r²SCAN+rVV10 run on tetragonal PIrO3 [P4mm, #99], at 5 GPa finished: electronic density of states near the Fermi level (within about 0.2 eV) = 0.467 states/eV per atom
optB88-vdW run on trigonal Zr2Si3C3Sn2 [P3m1, #156], at 6 GPa finished: electronic density of states near the Fermi level (within about 0.2 eV) = 0.523 states/eV per atom
PBE run on hexagonal Nb2W3C2N3 [P-6m2, #187] finished: electronic density of states near the Fermi level (within about 0.2 eV) = 0.270 states/eV per atom
LAK run on orthorhombic PtPdSi2 [Pmn21, #31], at 12 GPa finished: electronic density of states near the Fermi level (within about 0.2 eV) = 0.212 states/eV per atom
PBEsol run on orthorhombic AlSi2O6 [C222, #21], -3% biaxial strain in the (001) plane, other dimensions held finished: electronic density of states near the Fermi level (within about 0.2 eV) = 0.685 states/eV per atom, energy relative to the unstrained structure = 19.51 meV per atom, mean biaxial stress (tension positive) = -6.762 GPa
PBEsol run on hexagonal InCuSn2 [P-6m2, #187] finished: electronic density of states near the Fermi level (within about 0.2 eV) = 0.454 states/eV per atom
r²SCAN+rVV10 run on tetragonal SnSiTe [P4/nmm, #129], +2.4% biaxial strain in the (001) plane, other dimensions held finished: electronic density of states near the Fermi level (within about 0.2 eV) = 0.390 states/eV per atom, mean biaxial stress (tension positive) = 3.260 GPa
PBE run on trigonal Ga3AlNSb3 [P3m1, #156] finished: electronic density of states near the Fermi level (within about 0.2 eV) = 0.207 states/eV per atom
PBE run on PdIrGe [P63/mmc], at 8 GPa finished: electronic density of states near the Fermi level (within about 0.2 eV) = 0.511 states/eV per atom
rSCAN run on rhombohedral NiAgCu2 [R-3m, #166] finished: electronic density of states near the Fermi level (within about 0.2 eV) = 0.478 states/eV per atom, Fermi-surface average of vF = 6.115 10⁵ m/s, spin polarization near the Fermi level = -26.45 %, largest atomic spin magnetic moment = 0.337 μB
MS2 run on rhombohedral TaMoCSi [R3m, #160] finished: electronic density of states near the Fermi level (within about 0.2 eV) = 0.776 states/eV per atom, Fermi-surface average of vF = 3.859 10⁵ m/s
PBE run on tetragonal YAlGe [I41md, #109] (remark: doubtful) finished: electronic density of states near the Fermi level (within about 0.2 eV) = 0.138 states/eV per atom
revPBE run on CeMg2Si2-type BaPd2As2 finished: electronic density of states near the Fermi level (within about 0.2 eV) = 0.386 states/eV per atom
PBEsol run on cubic YMg3 [Fm-3m, #225], at 3 GPa finished: electronic density of states near the Fermi level (within about 0.2 eV) = 0.441 states/eV per atom, Fermi-surface average of vF = 6.446 10⁵ m/s
r²SCAN+D4 run on fcc K finished: electronic density of states near the Fermi level (within about 0.2 eV) = 0.726 states/eV per atom, Fermi-surface average of vF = 8.654 10⁵ m/s, isotropic shear modulus μ (Hill approximation) = 1.22 GPa, polycrystalline Young's modulus (Hill) = 3.30 GPa, E − E_bcc = 2.75 meV per atom, isotropic Poisson ratio (VRH) = 0.351 [observed: K (Im-3m): Young's modulus 3.52 GPa; K (phase not stated): shear modulus 1.3 GPa (90 K, low reliability), Poisson's ratio 0.35 (83 K)]
PBE run on monoclinic Ni4Hg3Sn3 [P2/m, #10], -1.5% biaxial strain in the (001) plane finished: electronic density of states near the Fermi level (within about 0.2 eV) = 0.493 states/eV per atom, energy relative to the unstrained structure = 3.324 meV per atom, mean biaxial stress (tension positive) = -1.821 GPa